Computed values

PBEsol run on C2 Ge5 Si3 (space group Imm2) finished: aggregate shear-wave velocity VS = 3.687 km/s, Debye temperature from elastic constants = 474.6 K
r2SCAN+rVV10 run on RuIrO4 (space group I41md), (110) surface, 4.5 Å film finished: average DOS within approximately ±0.2 eV of the Fermi level = 0.789 states/eV per atom
HISS+SOC run on Cs1 F1 H2 Na2(010) slab (space group Immm), film 6.9 angstroms in thickness finished: electron affinity (EA) = 0.64 eV
r2SCAN+D3(BJ) run on I3 Y2 (space group C2/m), neutral vacant Y site (9-fold site), 30-site supercell, μ_I at the I-rich limit finished: energy of formation = -1.99 eV
MVS run on Cu1 Mg5 O6 (space group C2/m) finished: largest local magnetic moment (spin contribution) = 0.669 μB
HSE06 run on Cu3 O4 Sr1 (space group Cmmm), neutral Sr antisite on the Cu site (site 2 of 2), 32-atom host supercell (remark: doubtful) finished: computed widest DOS gap near the Fermi level EF = 2.534 eV, computed HOMO-LUMO gap = 2.534 eV, cell spin magnetic moment = 1 μB, largest local magnetic moment (spin contribution) = 0.688 μB
r2SCAN run on Ga1 In4 N5(100) slab (space group Imm2), film 6.9 angstroms in thickness finished: ionisation energy = 5.41 eV
r2SCAN run on Au1 Ge2 Zr1 (space group C2/m), Ga-on-Au substitution, sublattice concentration 1/8 finished: lattice parameter along the a axis = 5.481 Å, lattice constant b = 5.481 Å, c = 10.00 Å, mean distance between the dopant and its 8 nearest neighbours = 2.713 Å, relative change in mean atomic volume = -0.319 %
HSE06 run on Cd3 Pb1 S4(010) slab (space group Cm), film 8.4 angstroms in thickness finished: mean nearest-neighbor separation = 2.516 Å, slab thickness between the outermost nuclei = 7.253 Å, minimum distance between any two atoms = 2.444 Å
r2SCAN run on Ga2TeS, neutral S vacancy in a sheet, 32-atom cell finished: ionisation energy = 5.45 eV
r2SCAN run on Cs2TlTiCl6 (space group Fm-3m), Pt substituting for Ti, 1 in 4 finished: lattice parameter along the a axis = 10.89 Å, relative change in mean atomic volume = -0.972 %
r2SCAN run on Al4 Ta1 Ti1 (space group I4̄m2), neutral N in an interstitial position, 24-atom host supercell finished: largest host-atom relaxation distance = 0.066 Å